Simulation summary

When CrNaO₆V (C2) is calculated with HSE06, the theoretical band gap is 3.5 eV.
We ran r²SCAN+rVV10 on NaBe2F5 (P321) and found that its energy of formation is -3.4 eV per atom.
When Cd₂CsTe₄Y (P3m1) is calculated with HSE06, the theoretical band gap is 2.0 eV.
When BeCaCl₄ (I4₁/a) is calculated with PBE0, the energy of formation is -2.0 eV per atom.